{"formula": "monoclinic Ca2FeO6Sb", "sg": "#14", "case": "cobalt on the iron site (Co_Fe), 1/4 substitution", "xc": "N12", "remark": "not the ground state", "total spin moment m_s of the cell [μB]": 15, "max. atomic spin moment m_s [μB]": 3.846}